Calculated properties

HfN₃Zr₂ (space group No. 71), on the lattice of Zr2NbN3 by SOGGA → theoretical energy gap 0.0 eV